Simulation summary

We ran full matrix elements in PBEsol, on HSE06's bands on orthorhombic SrTi₂O₅ [Cmcm] and found that its hole mobility calculated with full matrix elements is 13 cm²/Vs.

We ran r2SCAN+rVV10 on rhombohedral Po₂Te₃ [R3̄m] and found that its transport spin polarisation Pt (negative for minority spin) is 0.00 %, its vF (rms) is 14.47 10⁵ m/s, its smallest unscreened plasma frequency for any polarisation direction is 8.05 eV, its bulk resistivity times mean free path, ρ0λ is 8.4 10⁻¹⁶ Ω m², its product of bulk resistivity and mean free path along the most favourable axis is 7.5 10⁻¹⁶ Ω m² and its resistivity times electron mean free path along the axis where the product is largest is 10.8 10⁻¹⁶ Ω m².

We ran r2SCAN+rVV10 on rhombohedral AgBi₅Te₂ [R3̄m] and found that its modulus of elasticity in shear is 18 GPa and its modulus of elasticity is 46 GPa.

When rhombohedral Mg₄SnW₂O₁₂ [R3̄] is calculated with DFT-r2SCAN, the ion-clamped dielectric constant is 4.37, the wavenumber of the lowest optical phonon at the Γ point is 123 cm⁻¹ and the highest phonon frequency at Γ with the non-analytical term correction is 838 cm⁻¹.